Calculations on In substituting for C in β-silicon carbide (1 × 10^20 defects per cm^3, each with charge +2 and 3 unpaired electrons, no phonon scattering by free carriers) with r2SCAN + T-matrix and Boltzmann transport (remark: this method missed its lab check on dopants that give free carriers; the defect's scattering is probably a little low; leaves out scattering by the defect's spin or reorientation; may not be converged in the phonon mesh) yield a lattice thermal conductivity at 300 K (free paths limited by boundaries to 20 nm) of 28.1 W/(m K), a lattice thermal conductivity at 300 K (free paths limited by boundaries to 100 nm) of 60.0 W/(m K) and a lattice thermal conductivity at 300 K (free paths limited by boundaries to 1000 nm) of 96.9 W/(m K).